Computed values

orthorhombic Li2SiAs2 [Ibam, orthorhombic] by DFT (r2SCAN) → conduction-band effective mass along a 0.33 m_0, electron effective mass along [010] 0.43 m_0, conduction-band effective mass along c 0.46 m_0
monoclinic Sc8ZnGa2 [C2/m, monoclinic] by DFT (r2SCAN) → bulk elastic modulus 66 GPa
MAX-phase Cr2GaN by DFT (r2SCAN) → 2p orbital population per N atom (occupied states) 4.2, DOS-weighted average of E − EF over occupied N 2p states -5.87 eV
orthorhombic Co4Ir3 [Immm, orthorhombic] by DFT (r2SCAN) → magnetic moment 0.00 μ_B/atom
monoclinic MgNb3O8 [Cm, monoclinic] by DFT (r2SCAN) → zz component of the Mg electric-field-gradient tensor in its principal axis system -0.34 ×10²¹ V/m², quadrupole asymmetry parameter for magnesium 0.39, absolute value of eQV_zz/h at the magnesium nucleus 1.66 MHz, highest ν_NQR(Mg) 0.483 MHz
Fe2AsTe3 [Pm] by DFT (r2SCAN) → avg. Bader vol. (Fe) 12.0 Å^3, avg. Bader vol. (As) 21.4 Å^3, avg. Bader vol. (Te) 25.5 Å^3
orthorhombic MgRuSn [Fdd2, orthorhombic] by DFT (r2SCAN) → shortest Mg–Ru distance 2.75 Å, shortest Ru–Sn distance 2.77 Å
triclinic C8H8HoNO9 [P-1, triclinic] by r2SCAN+rVV10 → mh* at 14° from [1−10] 19 m_0, mh* at 14° from [110] 43 m_0
C3H4CdIN3S [P21/c] by r2SCAN + SOC → Eg (r2SCAN+SOC) 3.87 eV
trigonal Sc3Pd4Al2 [P-3m1, trigonal] by DFT (r2SCAN) → plasma frequency 3.01 eV, square root of the mean-square Fermi velocity 3.17 ×10⁵ m/s, interconnect figure of merit ρλ 18.5 ×10⁻¹⁶ Ω m², min. plasma freq. 2.34 eV, largest intraband plasma frequency 3.30 eV, electrical resistivity times electron mean free path (ρ·λ) for transport along the best axis 15.9 ×10⁻¹⁶ Ω m²
Sr2Pd3ZnGa4 [P-4m2] by DFT (r2SCAN) (remark: metallic, and in good metals electrons carry most of the heat) → Pugh's ductility index (B/G) 3.89, longitudinal speed of sound 3.94 km/s, transverse elastic wave velocity vt 1.73 km/s, vm 1.95 km/s, ΘD 214 K, κph,min 0.56 W/(m·K)
orthorhombic HfZrSi2 [Amm2, orthorhombic] by DFT (r2SCAN) → Bader partial charge averaged over Hf sites 1.34 e, Bader partial charge averaged over Zr sites 1.33 e, Bader partial charge averaged over Si sites -1.33 e
monoclinic NaCr2RhO8 [C2/m, monoclinic] by DFT (r2SCAN) → r2SCAN-calculated gap in the absence of spin-orbit effects 0.93 eV
hexagonal Mg14CuZn [P-6m2, hexagonal] by DFT (r2SCAN) → real dielectric function ε1(633 nm) -35, optical dielectric constant (imaginary part, 633 nm) 13
rhombohedral La3Ag2Al7 [R-3m, rhombohedral] by DFT (r2SCAN) → C11 141 GPa, C12 40.5 GPa, C13 51.9 GPa, C33 146 GPa, C44 55.5 GPa, C14 -6.5 GPa
hexagonal Sc2PdAl3 [P6_3/mmc, hexagonal] by DFT (r2SCAN) → shortest Pd–Al distance 2.63 Å, shortest Sc–Al distance 3.06 Å